Simulation summary

CuAgCdSiS2Te2 (C2) by evGW0@r2SCAN -> calculated smallest direct gap 1.119 eV